Within r²SCAN+rVV10, NbNiTe2 (P21/c) is found to have a magnitude of e²qQ/h at the Nb site of 49.0 MHz and a highest nuclear quadrupole resonance frequency of niobium of 8.13 MHz.